[HSE12+SOC] magnesium platinum silver antimonide MgPt4AgSb (P4/mmm): calculated bandgap = 0.00 eV
[GW (G₀W₀@r2SCAN)] Cd4 Hg2 S3 Se3 (P3m1): calculated bandgap = 0.83 eV
[DFT-HSE06] TaPd2 intermetallic (Cmcm) (remark: doubtful): calculated bandgap = 0.00 eV
[DFT-HSE06] HfGeN2O (I4mm): calculated bandgap = 1.10 eV
[HISS] AuCu3O2 (P2): calculated bandgap = 2.52 eV
[DFT-r2SCAN] Au2NiGa intermetallic (P4/mmm): calculated bandgap = 0.00 eV
[HSE12s] In4AsP3 (Cm), on the lattice of In4SbP3: calculated bandgap = 0.84 eV
[DFT-PBEsol] LaAuO3 (Ama2): calculated bandgap = 1.89 eV